First-principles data

crystal  space group  system  theory  remark  result
La3Li3Sb4  I-43d, no. 220  -  PET-OMat-S (machine-learned potential)  -  G_VRH 31.01 GPa; E_Hill 76.36 GPa; elastic constant C11 87.32 GPa; elastic constant C12 27.36 GPa; elastic constant C44 31.72 GPa; Voigt-Reuss-Hill Poisson ratio ν_VRH 0.231
FePdCu2  I-4m2, no. 119  120-degree spiral spin configuration  hybrid DFT (HSE06)  -  net magnetization 0.00 μB/atom
In5Ga3Se7S  P3m1  -  GW (G0W0 from PBEsol)  -  calculated minimum direct energy gap 1.273 eV
TaCo2In  P4/mmm, no. 123  -  DFT (PBEsol)  -  net magnetization 0.31 μB/atom
rock-salt VN  -  -  SevenNet-0 (machine-learned potential)  without LO-TO splitting  highest-frequency Γ mode without LO–TO splitting 272 1/cm
Ag3ScGa2Se6  I-4, no. 82  -  DFT (PBEsol)  -  m_e* 0.18 m_e
TiMnCrO6  P312, no. 149  +3.6% shear, axes [0001] and [1-100]  TASK  not the ground state  net magnetization 0.56 μB/atom
Ba2AlO4  I4/mmm, no. 139  -  SCAN+rVV10  -  E_f -2.94 eV/atom
Be2Cd3SSe4  I-4m2, no. 119  -  hybrid DFT (HSE06)  -  volume 23.0 Å3/atom
Co2Ag3Cu3  Amm2, no. 38  -  HSE03  -  density of states within about 0.2 eV of the Fermi energy 0.215 states/eV per atom; spin polarisation in the vicinity of the Fermi level 1.52 %; largest local magnetic moment (spin contribution) 2.229 μB
MoPdS4  P2_1/c, no. 14  -  hybrid DFT (HSE06)  -  calculated energy band gap 0.00 eV
K3AuS2  R32, no. 155  -  DFT-LDA  -  m_e* 0.52 m_e